Calculated properties

compound; space group; system; method; remark; result
strontium zinc phosphide (SrZn2P2); P-3m1; pressure: 12 GPa; PBEsol; -; hole conductivity effective mass (directional harmonic mean) 0.209 mₑ
sodium calcium lanthanum hydride (NaCaLaH6); P3; -; r2SCAN; doubtful; hole conductivity effective mass (directional harmonic mean) 1.735 mₑ
Al2GaP2As; I-4m2; -; mTASK; -; hole conductivity effective mass (directional harmonic mean) 0.311 mₑ
strontium scandium bismuth oxide (Sr2ScBiO6); R-3; -; PBEsol; doubtful; hole conductivity effective mass (directional harmonic mean) 2.650 mₑ
Cu2InGaSe3S; Cm; -; HSE06; -; "hole conductivity effective mass (directional harmonic mean) 0.286 mₑ; ΔE_mix vs. I-42m Cu2InGaS4 and I-42m Cu2InGaSe4 3.504 meV atom⁻¹"
barium magnesium oxide (Ba3MgO4); Cmmm; -; PBEsol+D3; -; hole conductivity effective mass (directional harmonic mean) 0.800 mₑ
SiSb2S4; R-3m; -; r²SCAN+rVV10; -; hole conductivity effective mass (directional harmonic mean) 0.322 mₑ
Co4S3OCl4; P3m1; -; PBEsol; doubtful; hole conductivity effective mass (directional harmonic mean) 2.486 mₑ
Sn3GeS8; P1; -; PBEsol; -; "hole conductivity effective mass (directional harmonic mean) 0.739 mₑ; GH 8.54 GPa; E_VRH 21.12 GPa; max. Γ phonon freq. (computed cell) 393.1 cm⁻¹; ΔE_mix vs. P21 SnS2 and P21 GeS2 -7.456 meV atom⁻¹; Poisson's ratio (Hill) 0.236"
MnSrCs2I5Br; I4mm; -; PBEsol; -; "hole conductivity effective mass (directional harmonic mean) 0.752 mₑ; max. Γ phonon freq. (computed cell) 165.1 cm⁻¹; largest on-site spin moment 4.401 μ_B"
Pt3SO5; R3; -; TASK; -; hole conductivity effective mass (directional harmonic mean) 1.725 mₑ
calcium ruthenium hydride (Ca2RuH6); Fm-3m; in the Sr2RuH6 lattice; PBEsol; doubtful; hole conductivity effective mass (directional harmonic mean) 9.258 mₑ